DFT results

[HSE06@PBE] O2PbSn(110) surface [Imma], 7.9 Å film: E_vac − E_CBM = 3.0 eV
[BLYP] α-GeTe(11-20) surface, 12.5 Å film: E_vac − E_CBM = 3.7 eV; vs experiment: GeTe (R3m): electron affinity = 4.2 eV (2e+20 carriers per cm³, from Al-Al2O3-GeTe junction, tunnelling)
[PBE] AuMg3(0001) surface [P6_3/mmc], 12.8 Å film: surface energy = 0.9 J m⁻²
[PBEsol] HfSi2Ti(010) surface [P2_1/m], 5.6 Å film (remark: doubtful: it includes the strain energy of another functional's geometry): surface energy = 2.1 J m⁻²
[MACE-MPA-0 (machine-learned potential)] Cd2HfO6Si [Cm]: highest phonon frequency at q = 0 for the cell used in the calculation = 796.6 1/cm
[PBE] MoNi, (110) film, about 11 Å thick ({100} on the underlying cubic axes), with Co for the outermost Ni: electronic density of states near the Fermi level (within about 0.2 eV) = 0.887 states/eV per atom
[PBEsol] HfMoO5 [Pmn2_1]: electron band mass = 1.05 m_0
[r2SCAN] InLiO [P4/mmm], fluorine substituting for oxygen (F_O), 1 in 8: electronic density of states near the Fermi level (within about 0.4 eV) = 0.124 states/eV per atom
[r2SCAN] Al3As5Ga2 [Cm]: formation energy = -0.6 eV/atom
[PBEsol] CuNiO4 [Imma], tin substituting for nickel (Sn_Ni), 1 in 4: unit-cell parameter a = 5.730 angstrom, cell length b = 5.736 angstrom, lattice parameter c = 8.146 angstrom, ⟨d⟩ from the doped site to its 6 NNs = 2.084 angstrom, relative variation of the volume per atom = 5.044 %
[PBEsol] Ge2Si6TaTi2V [C2]: calculated band gap Eg = 0.0 eV
[LDA] zinc-blende InSb [F-43m], (110) surface, 9.3 Å film: calculated lowest direct bandgap = 0.609 eV; vs experiment: bulk InSb (cubic, F-43m): band gap = 0.18 eV (300 K)
[r2SCAN] Li2NbO6Ta [R3]: atomic volume = 11 Å3/atom
[r2SCAN] NbRu4TaTi2 [P4/mmm], neutral ruthenium on the titanium site (Ru_Ti) (site 2 of 2), 32-atom cell, from the pure elements (remark: doubtful: it includes the strain energy of another functional's geometry): defect formation energy = 1.4 eV
[PBEsol] Ag4AuSr [P-6m2]: electronic density of states near the Fermi level (within about 0.4 eV) = 0.355 states/eV per atom, excess enthalpy over a mechanical mixture of P6/mmm SrAg5 and P6/mmm SrAu5 = -29.94 meV/atom
[r2SCAN] InGa5Al3Sb3As6 [P31m] (remark: doubtful: it includes the strain energy of another functional's geometry): formation energy = -0.4 eV/atom
[r2SCAN] PRuZr [P31m], copper substituting for ruthenium (Cu_Ru), 1 in 9 (remark: doubtful: it includes the strain energy of another functional's geometry): energy of substitution = 0.9 eV
[HSEsol] In2SSe, antimony substituting for selenium (Sb_Se) in a sheet, 11.1% Sb: calculated largest gap near EF = 1.284 eV, total spin magnetic moment of the cell = 1 μB, maximum local spin moment = 0.260 μB
[HSE06] NbMoReS6, sheet: E_vac − E_CBM = 4.5 eV
[PBE] MnO4Si [Cmmm], aluminum substituting for manganese (Al_Mn), 1 in 6 (remark: doubtful: the moment doesn't fit the electron count, so bands are partly filled on this k-mesh): calculated largest gap near EF = 0.496 eV, calculated E_gap (HOMO-LUMO) = 0.000 eV
[r2SCAN] NW(10-10) surface [P6_3mc], 7.5 Å film (remark: doubtful: the cells may differ in a second way, such as a distortion that only some of them made, so their differences needn't come from the stated change): electronic density of states near the Fermi level (within about 0.4 eV) = 0.523 states/eV per atom
[LDA] Si3Ge2Sn [P3m1], (11-20) surface, 8.1 Å film, hydrogen-capped: E_vac − E_CBM = 3.5 eV
[WC] α-PbO2-type GeO2(010) surface, 13.5 Å film: E_vac − E_CBM = 6.5 eV
[HSE06] r-BN [R3m], sheet, 3 layers (remark: doubtful): E_vac − E_CBM = 0.8 eV; vs experiment: BN (cubic, F-43m): electron affinity = -0.3 eV
[PBEsol] AsGa, (10-10) slab, about 10 Å thick, with N for the outermost As: valence band maximum below the vacuum level = 4.9 eV
[LDA] CdHg2Mg2S5(100) surface [I-4m2], 8.2 Å film: mean distance to the closest neighbouring atom = 2.423 angstrom, shortest nearest-neighbor distance = 2.357 angstrom
[MACE-MPA-0 (machine-learned potential)] MoS4Ti [P-6m2], phosphorus substituting for sulfur (P_S) (next to 3 Mo), 1 in 16 (remark: doubtful: it includes the strain energy of another functional's geometry): energy of substitution = 1.3 eV
[PBEsol] AlC2Nb4Ti(11-20) surface [P-6m2], 4.6 Å film: WF = 3.7 eV
[PBE] B27 SiTi(100) surface, 12.9 Å film: electronic density of states near the Fermi level (within about 0.2 eV) = 0.509 states/eV per atom
[PBEsol] CHf(0001) surface [P6_3/mmc], 7.0 Å film: E_vac − E_CBM = 3.4 eV
[PBEsol] CaAlAs [P3m1], (11-20) surface, 4.0 Å film: valence band maximum below the vacuum level = 3.8 eV
[PBEsol] Al2NiPt(100) surface [P2_1], 9.5 Å film: calculated band gap Eg = 0.0 eV